Computed values

Calculations on Ru(tmm)(CO)3 adsorbed on Ru(10-15) precovered with 8.9 NH per nm² (1.69 nm² cell, tmm: trimethylenemethane) with rev-vdW-DF2 yield a shortest bond from adsorbate Ru to surface Ru of 2.68 Å, a shortest bond from adsorbate C to surface Ru of 1.94 Å, a longest C-C bond length within the adsorbate of 1.48 Å, a longest Ru-C bond length within the adsorbate of 2.23 Å and a longest C-O bond length within the adsorbate of 1.20 Å.